## Ti6CrCo5 (Cmmm)
r²SCAN results
magnetic moment per atom: 0.25 Bohr magnetons per atom

## SnV2S5Te (P3m1), +1.5% biaxial strain in the (0001) plane
r²SCAN results
magnetic moment per atom: 0.22 Bohr magnetons per atom

## Fe3Co3Ni (I4mm)
HSE06 results
magnetic moment per atom: 2.18 Bohr magnetons per atom

## AgFeO2 (P63/mmc), spins parallel
r²SCAN results
magnetic moment per atom: 1.24 Bohr magnetons per atom

## Ba2RuPbS6 (P4/mmm), at 2 GPa
PBEsol results
magnetic moment per atom: 0.30 Bohr magnetons per atom

## CoAgCu2 (Pmm2)
r2SCAN+rVV10 results
magnetic moment per atom: 0.48 Bohr magnetons per atom

## Nb6GaCo (Pm-3)
PBEsol results
magnetic moment per atom: 0.05 Bohr magnetons per atom

## WTi3O8 (Immm), +2.4% biaxial strain in the (001) plane, other dimensions held
r²SCAN results
magnetic moment per atom: 0.17 Bohr magnetons per atom

## W2Co2Ni3 (Cmmm)
r2SCAN+rVV10 results
magnetic moment per atom: 0.77 Bohr magnetons per atom

## CoPt2Cu3 (Pmmm)
r²SCAN results
magnetic moment per atom: 0.43 Bohr magnetons per atom

## MnCd2 (P4/mmm)
HSE06 results
remark: not the ground state
magnetic moment per atom: 1.33 Bohr magnetons per atom

## Ti2Fe2Ir2SnAl (P-4m2), -3% uniaxial strain along [110]
SCAN+rVV10 results
magnetic moment per atom: 0.13 Bohr magnetons per atom